First-principles data

| Formula | Space group | Functional | Remark | Highest-frequency Γ mode without LO–TO splitting [cm⁻¹] |
|---|---|---|---|---|
| ordered SbTe0.5Se0.5 | P3m1 | PBE+D3(BJ) | without LO-TO splitting | 181 |
| Co3Pt2Pd | P4/mmm | SevenNet-l3i5 (machine-learned potential) | without LO-TO splitting | 267 |